Q: What does r2SCAN+rVV10 give for a top Ga atom (originally bonded to 3 O) carrying 3 acnac (the surface has 3 H on its O atoms; acnac = 4-iminopent-2-en-2-olate) on clean β-Ga2O3(010) (1.37 nm^2 surface supercell) (remark: a state may be metastable; crowded by its periodic images; the surface is metastable, as it has a lower form)?
A: The q_Bader(Ga) is 1.99 e, the Σq_Bader over the ligands is -1.83 e, the outward atomic displacement of Ga is 2.16 Å, the shortest bond distance from the Ga atom to the surface is 1.96 Å and the no. of Ga-surface bonds left is 1.

Q: What does r2SCAN+rVV10 give for a top Ga atom (originally bonded to 5 F) carrying 2 hfac (the surface has 2 F fewer) on 5-coordinated surface site of GaF3 (01-12) (2.01 nm^2 surface supercell) (remark: a state may be metastable)?
A: The q_Bader(Ga) is 2.23 e, the Σq_Bader over the ligands is -1.35 e, the outward atomic displacement of Ga is 0.35 Å, the shortest bond distance from the Ga atom to the surface is 1.86 Å and the no. of Ga-surface bonds left is 4.